LDA predicts that Al$_{0.75}$Sc$_{0.25}$N (wurtzite), La content 8.33% of cation sites ((0001) film at -3% biaxial strain, one quasi-random Al32Sc12La4N48 cell, lowest unconstrained path found for polarization reversal in 48 formula units) (remark: not checked against measurements) has a switching barrier of 60.2 meV per formula unit.